DFT results

Crystal & Symmetry & Theory & Result \\
\hline
YPt$_2$GeSi & P4/nmm, No. 129 & DFT-r2SCAN & Y 4d electron count per atom (filled states) 2.1; Y 4d-band center vs. E$_F$ (occupied states) -2.83 eV; Pt 5d electron count per atom (filled states) 9.0; Pt 5d-band center vs. E$_F$ (occupied states) -4.38 eV; Ge 4s electron count per atom (filled states) 1.4; Ge 4s-band center vs. E$_F$ (occupied states) -9.71 eV \\
La$_2$Rh$_3$Ge$_5$ & Ibam, No. 72 & DFT-r2SCAN & Ge 4s electron count per atom (filled states) 1.4; Ge 4s-band center vs. E$_F$ (occupied states) -8.86 eV; Ge 4p electron count per atom (filled states) 2.7; Ge 4p-band center vs. E$_F$ (occupied states) -3.36 eV \\
Ra$_2$PbSe$_3$ & Immm, No. 71 & r2SCAN+rVV10 & Pb 6s electron count per atom (filled states) 2.0; VBM-referenced center of mass of the occupied Pb 6s partial DOS -6.85 eV; Pb 6p electron count per atom (filled states) 1.6; Se 4p electron count per atom (filled states) 5.2; VBM-referenced center of mass of the occupied Se 4p partial DOS -0.97 eV \\
Hf$_2$Ti$_3$In$_3$ & Immm, No. 71 & DFT-r2SCAN & Hf 5d electron count per atom (filled states) 3.1; Hf 5d-band center vs. E$_F$ (occupied states) -1.60 eV; Ti 3d electron count per atom (filled states) 2.8; Ti 3d-band center vs. E$_F$ (occupied states) -1.47 eV; In 5s electron count per atom (filled states) 1.1; In 5s-band center vs. E$_F$ (occupied states) -6.32 eV \\